Computed values

LiBS2O8 (Pc), (021) slab, terminated by half a plane of O, with O, O (out of 3 O) and 2 O beneath and, on the other side, terminated by 2 O (out of 3 O), with half a plane of O and O beneath / DFT-r2SCAN / mean surface energy 0.43 J/m² / filled surface states above valence top 2.41 eV / empty surface states below conduction bottom 1.21 eV / mean tensile surface stress averaged over directions -0.1 N/m
MgRh3 (Imm2), (011) slab, Mg-terminated, with Rh beneath and, on the other side, Rh-terminated, with Rh and Rh beneath / DFT-r2SCAN / mean surface energy 2.19 J/m² / mean tensile surface stress averaged over directions 3.1 N/m
Ag2HgSnTe2S2 (Fmm2), (010) surface, ending in HgSnS2 over Ag2Te2 and, on the other side, ending in Ag2Te2 over HgSnS2 / r2SCAN+rVV10 / mean surface energy 0.41 J/m² / mean tensile surface stress averaged over directions 1.1 N/m
Y3CuAl3 (C2/m), (001) slab, Y-terminated, with Cu beneath and, on the other side, Al-terminated, with Y beneath / DFT-r2SCAN / mean surface energy 1.21 J/m² / mean tensile surface stress averaged over directions 0.9 N/m